Calculated properties

GaAl2Te3 [C2/m] by HSE06+D3 → mean atomic volume 29.3 Å3/atom
Ba2Ca3Bi3 [P63/mcm] by r2SCAN+rVV10 → density 5.59 g/cm³